Computed values

| Compound | System | Method | Remark | Solute trapping energy relative to an interstitial site in bulk Mo, negative if trapped [eV] |
|---|---|---|---|---|
| hydrogen at the Σ9 (114)[1-10] symmetric tilt grain boundary in bcc molybdenum | most stable interstitial site, one solute atom per 0.84 nm² | DFT-r2SCAN | this method missed its lab check | -0.89 |